Calculated properties

BEEF-vdW predicts that a neutral vacant tellurium site (site 3 of 3) in Pb6SeTe5 (Pmmm) (pure-element reservoirs, 24-atom supercell) (remark: doubtful: it includes the strain energy of another functional's geometry) has a formation energy of 2.0 eV.
r2SCAN meta-GGA gives a neutral Zn-on-Co antisite in RhCoZnAl (F-43m) (32-atom cell, from the pure elements) a formation energy of 0.0 eV.
HSE06 hybrid DFT predicts that a neutral native nitrogen interstitial in Ta4Nb4CN3 (P3m1) (pure-element reservoirs, 48-atom supercell) (remark: doubtful: it includes the strain energy of another functional's geometry) has a formation energy of -1.3 eV.
SG4 predicts that a neutral titanium antisite on the antimony site in TiCu2Sb (P4/mmm) (pure-element reservoirs, 32-atom supercell) (remark: doubtful: it includes the strain energy of another functional's geometry) has a formation energy of 1.4 eV.
DFT (PBEsol) gives a neutral Pb interstitial in Pb7S3Se4 (Cm) (42-atom cell, from the pure elements) a formation energy of 2.7 eV.
r2SCAN meta-GGA gives a neutral Sn interstitial in InAuNiSn (P3m1) (36-atom cell, from the pure elements) a formation energy of 1.2 eV.
DFT (PBEsol) predicts that a neutral barium antisite on the lanthanum site in BaLa2Mn2O7 (I4/mmm) (pure-element reservoirs, 24-atom supercell) has a formation energy of 1.7 eV.
DFT (PBEsol) predicts that a neutral vacant palladium site (next to 4 Nb and 8 Pd) in Nb4Pd5 (I4/mmm) (supercell of 27 atoms, under palladium-rich conditions) has a formation energy of 2.2 eV.
r2SCAN+D3(BJ) predicts that a neutral tellurium antisite on the strontium site (next to 2 Ge, 3 I and 1 Te) in Sr4GeTeI2 (P2/m) (pure-element reservoirs, 32-atom supercell) has a formation energy of 0.7 eV.
HSE06 hybrid DFT predicts that a neutral vacant tantalum site (site 1 of 2) in ZrTa2C3 (C2/c) (pure-element reservoirs, 36-atom supercell) (remark: doubtful: it includes the strain energy of another functional's geometry) has a formation energy of 5.7 eV.
PET-OMat-S (machine-learned potential) predicts that a neutral cobalt antisite on the zinc site (site 2 of 4) in MgCoZn12 (C2/m) (pure-element reservoirs, 28-atom supercell) has a formation energy of -0.3 eV.
r2SCAN+D3(BJ) predicts that a neutral vacant sulfur site (site 1 of 5) in MgHg2Zn2S5 (R3m) (pure-element reservoirs, 30-atom supercell) has a formation energy of 2.5 eV.
r2SCAN+SOC predicts that a neutral vacant aluminum site (next to 6 Al, 2 Cu and 4 Ta) in Ta2CuAl5 (P4/mmm) (pure-element reservoirs, 32-atom supercell) (remark: doubtful: it includes the strain energy of another functional's geometry) has a formation energy of 3.0 eV.
DFT (PBEsol) predicts that a neutral rhodium antisite on the indium site (site 2 of 4) in Y3Rh4In7 (P-1) (pure-element reservoirs, 28-atom supercell) has a formation energy of 0.5 eV.
DFT (PBEsol) predicts that a neutral cobalt antisite on the platinum site in Fe3Co4Pt (I4/mmm) (pure-element reservoirs, 32-atom supercell) has a formation energy of 0.5 eV.
PET-OMAD-S (machine-learned potential) gives a neutral Ge vacancy (site 2 of 4) in SnGe4S2Se3 (R3m) (40-atom cell, from the pure elements) a formation energy of 0.2 eV.
mBEEF predicts that a neutral H interstitial in Co5Se8 (I-4m2) (26-atom cell, Se-rich) (remark: doubtful: it includes the strain energy of another functional's geometry) has a formation energy of 0.2 eV.
DFT (PBEsol) gives a neutral Te vacancy in Hg4ZnSeTe4 (I-4) (30-atom cell, from the pure elements) a formation energy of 1.6 eV.
r2SCAN meta-GGA gives a neutral O vacancy in Ba2PtInO6 (Fm-3m) (30-atom cell, from the pure elements) a formation energy of 2.3 eV.
r2SCAN meta-GGA gives a neutral Au-on-La antisite in La2Au6Al (P-3m1) (27-atom cell, from the pure elements) a formation energy of 3.4 eV.
r2SCAN+D3(BJ)+SOC gives a neutral vacant mercury site in Ag2HgGeTe4 (I-4) (pure-element reservoirs, 32-atom supercell) a formation energy of 1.1 eV.
PET-OMat-S (machine-learned potential) predicts that a neutral vacant selenium site in ScZrPSe (R3m) (pure-element reservoirs, 52-atom supercell) has a formation energy of 3.7 eV.
PET-MAD-S 1.6 (machine-learned potential) predicts that a neutral Ca vacancy (12-fold site) in Ca5Ag (C2/m) (36-atom cell, Ca-rich) has a formation energy of 1.0 eV.
HSE06 hybrid DFT gives a neutral vacant oxygen site in K2ScRuO6 (Fm-3m) (pure-element reservoirs, 40-atom supercell) (remark: doubtful: it includes the strain energy of another functional's geometry) a formation energy of 1.1 eV.
rVV10 gives a neutral vacant nitrogen site (site 4 of 4) in Al2B5N7 (Cm) (pure-element reservoirs, 42-atom supercell) a formation energy of 7.1 eV.
PET-OMat-S (machine-learned potential) predicts that a neutral Sb-on-Cu antisite in Cu4SnSb (F-43m) (24-atom cell, from the pure elements) has a formation energy of 1.0 eV.
r2SCAN+D3(BJ) gives a neutral vacant platinum site (6-fold site) in SrCaPt8B2 (P-31m) (pure-element reservoirs, 36-atom supercell) a formation energy of 0.8 eV.
DFT (PBEsol) gives a neutral vanadium antisite on the molybdenum site (next to 1 V and 7 W) in VW5Mo6 (Immm) (pure-element reservoirs, 24-atom supercell) a formation energy of -0.3 eV.
DFT (PBEsol) predicts that a neutral vacant arsenic site in ThAsS (P4/nmm) (pure-element reservoirs, 24-atom supercell) (remark: doubtful) has a formation energy of 1.6 eV.
WC predicts that a neutral zinc antisite on the germanium site in Ca3ZnAl3Ge2 (P-62m) (pure-element reservoirs, 27-atom supercell) (remark: doubtful: it includes the strain energy of another functional's geometry) has a formation energy of 1.0 eV.
DFT (PBEsol) predicts that a neutral Zr-on-Hf antisite in HfZrCr4 (F-43m) (24-atom cell, from the pure elements) has a formation energy of 0.2 eV.
MS1 predicts that a neutral interstitial carbon atom in FePt4Pd4 (I4/mmm) (pure-element reservoirs, 27-atom supercell) (remark: doubtful: it includes the strain energy of another functional's geometry) has a formation energy of 2.0 eV.